DFT results

r²SCAN+rVV10 + spin-orbit coupling run on tantalum ad-atom on a single freestanding sheet of 2H-phase MoS2 (remark: the adatom has sunk in, nearly as a split interstitial; the same atoms are lower as another defect; such values missed their lab check) finished: acceptor ionization energy (0/−) = 1.77 eV, charge-state transition level (0/−) under the CBM = -0.04 eV, ε(0/-1) − E_vac = -4.35 eV
r²SCAN+rVV10 with HSE06 band edges run on Ge4SeS3 in P-1, Si on S's site, an ordered alloy, on the 2i site with 3 Ge neighbours at a mean 2.44 Å (remark: a charge may not be stable) finished: charge-state transition level (4+/2+) referenced to the VBM = 0.07 eV, charge-state transition level (4+/2+) under the CBM = 1.55 eV, charge-state transition level (2+/0) referenced to the VBM = 0.28 eV, charge-state transition level (2+/0) under the CBM = 1.34 eV, acceptor ionization energy (0/−) = 0.59 eV, charge-state transition level (0/−) under the CBM = 1.02 eV
HSE06 run on monoclinic HfO2, nearest-neighbor C_O–Vac_O pair, on O bonded to 4 Hf at 2.20 Å on average and O bonded to 4 Hf at 2.20 Å on average, magnetization 1 μB per cell at charge -1 and 0 μB per cell at charge -2, not the lowest-energy form at charge -1 finished: charge-state transition level (−/2−) referenced to the VBM = 4.38 eV, charge-state transition level (−/2−) under the CBM = 1.34 eV
r²SCAN+rVV10 run on F on S's site in free-standing monolayer WS2 (2H) under 2% biaxial tension (remark: such values missed their lab check) finished: charge-state transition level (+/0) referenced to the VBM = 0.66 eV, donor ionization energy (+/0) = 0.81 eV, ε(+1/0) − E_vac = -5.15 eV, acceptor ionization energy (0/−) = 1.84 eV, charge-state transition level (0/−) under the CBM = -0.37 eV, ε(0/-1) − E_vac = -3.97 eV
r²SCAN run on GaAs, point defect Au_Ga, net magnetization 3 μB (q = +1), 2 μB (q = 0) (remark: the spin is unsure; one charge would lose its carrier to a band; this method missed its lab check) finished: charge-state transition level (+/0) referenced to the VBM = -0.11 eV, donor ionization energy (+/0) = 1.07 eV
HSE06 run on MgAl2O4 spinel, point defect Sb_Mg (remark: the host's gap may be too narrow) finished: acceptor ionization energy (0/−) = 6.14 eV, charge-state transition level (0/−) under the CBM = 1.04 eV
r²SCAN run on Si, nearest-neighbor Bi_Si–Vac_Si pair, lowest-energy configuration for each charge state (remark: the spin is unsure) finished: charge-state transition level (+/0) referenced to the VBM = 0.02 eV, ∂(ε(+1/0) − E_VBM)/∂P = 0 meV/GPa, d[EC − ε(+1/0)]/dP = -18 meV/GPa
DD-RSH-CAM run on ordered In0.5Al0.5P in No. 115, point defect Zn_Al (remark: may be too deep; this method missed its lab check) finished: acceptor ionization energy (0/−) = 0.29 eV, charge-state transition level (0/−) under the CBM = 2.08 eV